HgCdIn2I4 (space group C2/m) was studied in r2SCAN+rVV10, where its zz component of the Cd electric-field-gradient tensor in its principal axis system equals -2.76 ×10²¹ V/m², its EFG asymmetry parameter η at the Cd site equals 0.93, its zz component of the In electric-field-gradient tensor in its principal axis system equals 4.14 ×10²¹ V/m², its EFG asymmetry parameter η at the In site equals 0.41, its magnitude of the In quadrupole coupling constant equals 77.3 MHz and its position of the highest-frequency peak in the indium NQR spectrum equals 12.7 MHz.
Within DFT-r2SCAN, Ti5VRh6 (space group Immm) is found to have a zz component of the V electric-field-gradient tensor in its principal axis system of -2.90 ×10²¹ V/m², an EFG asymmetry parameter η at the V site of 0.06, a magnitude of the V quadrupole coupling constant of 3.65 MHz and a position of the highest-frequency peak in the vanadium NQR spectrum of 0.782 MHz.
Within DFT-r2SCAN, Sc4Ag (space group C2/m) is found to have a zz component of the Ag electric-field-gradient tensor in its principal axis system of -4.31 ×10²¹ V/m² and an EFG asymmetry parameter η at the Ag site of 0.52.
Ti2VZnC (space group P4/mmm) was studied in DFT-r2SCAN, where its zz component of the Ti electric-field-gradient tensor in its principal axis system equals -11.8 ×10²¹ V/m², its EFG asymmetry parameter η at the Ti site equals 0.10, its magnitude of the Ti quadrupole coupling constant equals 70.6 MHz, its position of the highest-frequency peak in the titanium NQR spectrum equals 15.1 MHz, its zz component of the V electric-field-gradient tensor in its principal axis system equals -13.0 ×10²¹ V/m² and its EFG asymmetry parameter η at the V site equals 0.11.
NbCo2B2 (space group I4/mmm) was studied in DFT-r2SCAN, where its zz component of the Nb electric-field-gradient tensor in its principal axis system equals -7.57 ×10²¹ V/m², its EFG asymmetry parameter η at the Nb site equals 0.00, its magnitude of the Nb quadrupole coupling constant equals 58.6 MHz, its position of the highest-frequency peak in the niobium NQR spectrum equals 9.76 MHz, its zz component of the Co electric-field-gradient tensor in its principal axis system equals 2.55 ×10²¹ V/m² and its EFG asymmetry parameter η at the Co site equals 0.00.
MgNiGa6 (space group R-3m) was studied in DFT-r2SCAN, where its zz component of the Mg electric-field-gradient tensor in its principal axis system equals 1.38 ×10²¹ V/m², its EFG asymmetry parameter η at the Mg site equals 0.00, its magnitude of the Mg quadrupole coupling constant equals 6.65 MHz, its position of the highest-frequency peak in the magnesium NQR spectrum equals 2.00 MHz, its zz component of the Ni electric-field-gradient tensor in its principal axis system equals -1.02 ×10²¹ V/m² and its EFG asymmetry parameter η at the Ni site equals 0.00.
Within r2SCAN+rVV10, Na2TaCl6 (space group P21/c) is found to have a zz component of the Na electric-field-gradient tensor in its principal axis system of 0.47 ×10²¹ V/m², an EFG asymmetry parameter η at the Na site of 0.38, a magnitude of the Na quadrupole coupling constant of 1.19 MHz, a position of the highest-frequency peak in the sodium NQR spectrum of 0.610 MHz, a zz component of the Ta electric-field-gradient tensor in its principal axis system of 22.9 ×10²¹ V/m² and an EFG asymmetry parameter η at the Ta site of 0.35.
Within r2SCAN+rVV10, La2CoSb4 (space group P-4m2) is found to have a zz component of the La electric-field-gradient tensor in its principal axis system of 1.35 ×10²¹ V/m², an EFG asymmetry parameter η at the La site of 0.66, a magnitude of the La quadrupole coupling constant of 6.71 MHz, a position of the highest-frequency peak in the lanthanum NQR spectrum of 1.37 MHz, a zz component of the Co electric-field-gradient tensor in its principal axis system of -2.32 ×10²¹ V/m² and an EFG asymmetry parameter η at the Co site of 0.45.
Within DFT-r2SCAN, ScCoCuSi2 (space group I-4m2) is found to have a zz component of the Si electric-field-gradient tensor in its principal axis system of -0.69 ×10²¹ V/m² and an EFG asymmetry parameter η at the Si site of 0.14.
Ba2LaPt4Sn3 (space group P-4m2) was studied in DFT-r2SCAN, where its zz component of the Ba electric-field-gradient tensor in its principal axis system equals -5.27 ×10²¹ V/m², its EFG asymmetry parameter η at the Ba site equals 0.93, its magnitude of the Ba quadrupole coupling constant equals 30.1 MHz, its position of the highest-frequency peak in the barium NQR spectrum equals 17.1 MHz, its zz component of the La electric-field-gradient tensor in its principal axis system equals 20.9 ×10²¹ V/m² and its EFG asymmetry parameter η at the La site equals 0.00.
Within r2SCAN+rVV10, C15H6F3NO6S (space group P-1) is found to have a zz component of the N electric-field-gradient tensor in its principal axis system of -7.73 ×10²¹ V/m², an EFG asymmetry parameter η at the N site of 0.20, a magnitude of the N quadrupole coupling constant of 3.82 MHz, a position of the highest-frequency peak in the nitrogen NQR spectrum of 3.06 MHz, a zz component of the S electric-field-gradient tensor in its principal axis system of 7.33 ×10²¹ V/m² and an EFG asymmetry parameter η at the S site of 0.50.
La7NiRh4 (space group Cm) was studied in DFT-r2SCAN, where its zz component of the Ni electric-field-gradient tensor in its principal axis system equals -2.73 ×10²¹ V/m², its EFG asymmetry parameter η at the Ni site equals 0.19, its magnitude of the Ni quadrupole coupling constant equals 10.7 MHz and its position of the highest-frequency peak in the nickel NQR spectrum equals 5.37 MHz.
Within r2SCAN+rVV10, CaAc2TlN (space group P4/mmm) is found to have a zz component of the Tl electric-field-gradient tensor in its principal axis system of -2.00 ×10²¹ V/m², an EFG asymmetry parameter η at the Tl site of 0.00, a zz component of the N electric-field-gradient tensor in its principal axis system of 1.92 ×10²¹ V/m², an EFG asymmetry parameter η at the N site of 0.00, a magnitude of the N quadrupole coupling constant of 0.949 MHz and a position of the highest-frequency peak in the nitrogen NQR spectrum of 0.712 MHz.
Within DFT-r2SCAN, Ni3Rh2Ir2 (space group C2/m) is found to have a zz component of the Rh electric-field-gradient tensor in its principal axis system of -1.42 ×10²¹ V/m² and an EFG asymmetry parameter η at the Rh site of 0.48.
LaCu2GaP (space group I4mm) was studied in DFT-r2SCAN, where its zz component of the La electric-field-gradient tensor in its principal axis system equals 1.72 ×10²¹ V/m², its EFG asymmetry parameter η at the La site equals 0.00, its magnitude of the La quadrupole coupling constant equals 8.57 MHz, its position of the highest-frequency peak in the lanthanum NQR spectrum equals 1.84 MHz, its zz component of the Cu electric-field-gradient tensor in its principal axis system equals -1.64 ×10²¹ V/m² and its EFG asymmetry parameter η at the Cu site equals 0.21.
GaTiVO6 (space group P42nm) was studied in DFT-r2SCAN, where its zz component of the Ga electric-field-gradient tensor in its principal axis system equals 2.96 ×10²¹ V/m², its EFG asymmetry parameter η at the Ga site equals 0.47, its magnitude of the Ga quadrupole coupling constant equals 12.2 MHz, its position of the highest-frequency peak in the gallium NQR spectrum equals 6.33 MHz, its zz component of the Ti electric-field-gradient tensor in its principal axis system equals -1.32 ×10²¹ V/m² and its EFG asymmetry parameter η at the Ti site equals 0.57.
HgAlIO6 (space group P-31c) was studied in DFT-r2SCAN, where its zz component of the Al electric-field-gradient tensor in its principal axis system equals 0.67 ×10²¹ V/m², its EFG asymmetry parameter η at the Al site equals 0.00, its magnitude of the Al quadrupole coupling constant equals 2.37 MHz, its position of the highest-frequency peak in the aluminum NQR spectrum equals 0.710 MHz, its zz component of the I electric-field-gradient tensor in its principal axis system equals 2.69 ×10²¹ V/m² and its EFG asymmetry parameter η at the I site equals 0.00.
La3RhIrPtSn3 (space group P-6) was studied in DFT-r2SCAN, where its zz component of the Sn electric-field-gradient tensor in its principal axis system equals -11.2 ×10²¹ V/m² and its EFG asymmetry parameter η at the Sn site equals 0.81.
Y3Ni2Al6 (space group Im-3m) was studied in DFT-r2SCAN, where its zz component of the Y electric-field-gradient tensor in its principal axis system equals 4.15 ×10²¹ V/m², its EFG asymmetry parameter η at the Y site equals 0.00, its zz component of the Ni electric-field-gradient tensor in its principal axis system equals -8.02 ×10²¹ V/m², its EFG asymmetry parameter η at the Ni site equals 0.00, its magnitude of the Ni quadrupole coupling constant equals 31.4 MHz and its position of the highest-frequency peak in the nickel NQR spectrum equals 15.7 MHz.
NiPt2Se6 (space group C2/m) was studied in r2SCAN+rVV10, where its zz component of the Ni electric-field-gradient tensor in its principal axis system equals 1.34 ×10²¹ V/m², its EFG asymmetry parameter η at the Ni site equals 0.92, its magnitude of the Ni quadrupole coupling constant equals 5.25 MHz and its position of the highest-frequency peak in the nickel NQR spectrum equals 2.97 MHz.
cubic pyrochlore Ca2Ta2O7 was studied in DFT-r2SCAN, where its zz component of the Ca electric-field-gradient tensor in its principal axis system equals -9.08 ×10²¹ V/m², its EFG asymmetry parameter η at the Ca site equals 0.00, its magnitude of the Ca quadrupole coupling constant equals 8.95 MHz, its position of the highest-frequency peak in the calcium NQR spectrum equals 1.92 MHz, its zz component of the Ta electric-field-gradient tensor in its principal axis system equals 6.61 ×10²¹ V/m² and its EFG asymmetry parameter η at the Ta site equals 0.00.
Rb3CeY3Se8 (space group R-3m) was studied in r2SCAN+rVV10, where its zz component of the Y electric-field-gradient tensor in its principal axis system equals 1.36 ×10²¹ V/m² and its EFG asymmetry parameter η at the Y site equals 0.08.
BaMg2Sn2O7 (space group I4/mmm) was studied in DFT-r2SCAN, where its zz component of the Ba electric-field-gradient tensor in its principal axis system equals -4.56 ×10²¹ V/m², its EFG asymmetry parameter η at the Ba site equals 0.00, its magnitude of the Ba quadrupole coupling constant equals 26.0 MHz, its position of the highest-frequency peak in the barium NQR spectrum equals 13.0 MHz, its zz component of the Mg electric-field-gradient tensor in its principal axis system equals 0.81 ×10²¹ V/m² and its EFG asymmetry parameter η at the Mg site equals 0.00.
Within DFT-r2SCAN, YMn2CP (space group Cmcm) is found to have a zz component of the C electric-field-gradient tensor in its principal axis system of -1.87 ×10²¹ V/m², an EFG asymmetry parameter η at the C site of 0.09, a zz component of the P electric-field-gradient tensor in its principal axis system of -0.72 ×10²¹ V/m² and an EFG asymmetry parameter η at the P site of 0.67.
Cd2PtO4 (space group Pbam) was studied in DFT-r2SCAN, where its zz component of the Cd electric-field-gradient tensor in its principal axis system equals 7.41 ×10²¹ V/m² and its EFG asymmetry parameter η at the Cd site equals 0.96.
Sc5AgAu4 (space group P4/mmm) was studied in DFT-r2SCAN, where its zz component of the Ag electric-field-gradient tensor in its principal axis system equals 2.25 ×10²¹ V/m² and its EFG asymmetry parameter η at the Ag site equals 0.00.
Y5PdCu4 (space group P4/mmm) was studied in DFT-r2SCAN, where its zz component of the Pd electric-field-gradient tensor in its principal axis system equals -1.63 ×10²¹ V/m², its EFG asymmetry parameter η at the Pd site equals 0.00, its magnitude of the Pd quadrupole coupling constant equals 26.0 MHz and its position of the highest-frequency peak in the palladium NQR spectrum equals 7.80 MHz.
Within DFT-r2SCAN, Pd8Pt2In (space group C2/m) is found to have a zz component of the In electric-field-gradient tensor in its principal axis system of -0.87 ×10²¹ V/m², an EFG asymmetry parameter η at the In site of 0.51, a magnitude of the In quadrupole coupling constant of 16.3 MHz and a position of the highest-frequency peak in the indium NQR spectrum of 2.65 MHz.
ordered ScGa0.25Al0.75 (space group R-3m) was studied in DFT-r2SCAN, where its zz component of the Ga electric-field-gradient tensor in its principal axis system equals -0.23 ×10²¹ V/m², its EFG asymmetry parameter η at the Ga site equals 0.00, its magnitude of the Ga quadrupole coupling constant equals 0.944 MHz and its position of the highest-frequency peak in the gallium NQR spectrum equals 0.472 MHz.
Within r2SCAN+rVV10, Y3CBr5 (space group P-1) is found to have a zz component of the C electric-field-gradient tensor in its principal axis system of -1.88 ×10²¹ V/m² and an EFG asymmetry parameter η at the C site of 0.02.
Rb3Pb2USe6 (space group C2/m) was studied in r2SCAN+rVV10, where its zz component of the Pb electric-field-gradient tensor in its principal axis system equals -1.55 ×10²¹ V/m² and its EFG asymmetry parameter η at the Pb site equals 0.78.
ZrBi2 (space group I4/mcm) was studied in r2SCAN+rVV10, where its zz component of the Zr electric-field-gradient tensor in its principal axis system equals -4.16 ×10²¹ V/m², its EFG asymmetry parameter η at the Zr site equals 0.00, its magnitude of the Zr quadrupole coupling constant equals 17.7 MHz, its position of the highest-frequency peak in the zirconium NQR spectrum equals 5.31 MHz, its zz component of the Bi electric-field-gradient tensor in its principal axis system equals -48.0 ×10²¹ V/m² and its EFG asymmetry parameter η at the Bi site equals 0.64.